Q: What does r2SCAN give for Zr₅BN₄ (space group No. 87)?
A: The incompressibility is 239 GPa.

Task: estimate the r2SCAN result for Li₇SbTe₂ (space group No. 44).
Answer: incompressibility 28 GPa

Q: What does r2SCAN+U give for Cu₂SiO₄ (space group No. 141)?
A: The incompressibility is 115 GPa.

Q: What does r2SCAN give for K3MoN3 (space group Cmcm)?
A: The incompressibility is 53 GPa.

Task: estimate the r2SCAN result for Cs₃Mn₃InAsF₉ (space group No. 21).
Answer: incompressibility 64 GPa

Q: What does PBEsol give for LiTiO₂ (space group No. 12)?
A: The incompressibility is 170 GPa.

When CrVO4 (CrVO4-type, Cmcm) is measured, the bulk modulus is 63 GPa.
Q: What does r2SCAN+U give for α-MnMoO4-type CrVO4 (space group C2/m)?
A: The incompressibility is 163 GPa.

Task: estimate the r2SCAN+U result for Cu₂O(SeO₄) (space group No. 15).
Answer: incompressibility 105 GPa

Q: What does r2SCAN give for BaCoO2 (space group I-42d)?
A: The incompressibility is 97 GPa.

Task: estimate the r2SCAN result for Sn2B2O7 (space group C2/m).
Answer: incompressibility 226 GPa

Q: What does r2SCAN give for Ag₅(HF₂)₂F₈ (space group No. 12)?
A: The incompressibility is 47 GPa.

Q: What does r2SCAN+U give for Cu₃Fe₃Sc₅CrO₁₅ (space group No. 157)?
A: The incompressibility is 165 GPa.